Calculated properties

With DFT-PBEsol, we obtain for monoclinic WVGe4 (C2/m, monoclinic) a formation energy of -0.15 eV per atom.
With r²SCAN+rVV10, we obtain for tetragonal Al4NiCu3 (P4/mmm, tetragonal) (remark: doubtful: it includes the strain energy of another functional's geometry) a formation energy of -0.34 eV per atom.
Calculations on monoclinic In2Ag6Au3 (C2/m, monoclinic) with DFT-PBEsol yield a formation energy of -0.11 eV per atom.
Calculations on monoclinic In5As2Sb3 (C2/m, monoclinic) with MACE-MPA-0 (machine-learned potential) yield a formation energy of -0.01 eV per atom.
Calculations on orthorhombic NiCs2Po2 (Immm, orthorhombic) with DFT-PBEsol yield a formation energy of -0.48 eV per atom.
Calculations on orthorhombic GaBa2AsP (Pmmn, orthorhombic) with DFT-r2SCAN yield a formation energy of -1.05 eV per atom.
With r²SCAN+D3(BJ), we obtain for a nanosheet of triclinic ZrSe2Br2 (P-1, triclinic) (1-layer-thick film) a formation energy of -1.35 eV per atom.
Calculations on tetragonal GaZnHf4 (P4/mcc, tetragonal) with PET-OMat-S (machine-learned potential) yield a formation energy of -0.24 eV per atom.
With r²SCAN+D4, we obtain for CdHg3ZnSe5 (Imm2) (remark: doubtful: it includes the strain energy of another functional's geometry) a formation energy of -0.45 eV per atom.
With DFT-HSE06, we obtain for Cd2Zn3S2Se3 (R3m) a formation energy of -0.82 eV per atom.
With DFT-r2SCAN, we obtain for InTaO4 (Cmmm) a formation energy of -2.58 eV per atom.
Calculations on orthorhombic Cd2STe (Pmn21, orthorhombic) with BLYP+D3 (remark: doubtful: it includes the strain energy of another functional's geometry) yield a formation energy of -0.65 eV per atom.